Simulation summary

We ran GGA-PBEsol on In2SSe2 (space group Imm2) and found that its formation energy is -0.5 eV/atom. When ordered MgS$_{0.2}$Se$_{0.8}$ (space group Immm, No. 71) (uniaxially strained by +3.6% along [010]) is calculated with r²SCAN, the lattice constant a is 3.795 Å, the lattice constant b is 5.609 Å, the lattice constant c is 18.99 Å, the density is 3.857 g/cm³, the mean distance to the nearest neighbour is 2.663 Å and the shortest distance from Se to its first shell of neighbours is 2.674 Å.